According to DFT (r2SCAN), S migration by the interstitial mechanism in TaN [P-6m2] (at rest S takes a site of N and pushes that atom out, at the highest saddle for diffusion within the (001) plane, S next to 3 N and 3 Ta) has a Bader charge on S of -0.84 e and a Bader atomic volume of sulfur of 11.4 Å^3.